DFT results

Crystal & Space group & Functional & Lattice parameter a [Å] & Cell length b [Å] & c lattice constant [Å] & Mass per unit volume [g/cm3] & Mean NN distance [Å] & min. internuclear distance [Å] \\
\hline
Ni$_{13}$V$_2$ & P$\bar{1}$, #2 & DFT (r2SCAN) & 4.281 & 6.028 & 6.536 & 9.007 & 2.441 & 2.434 \\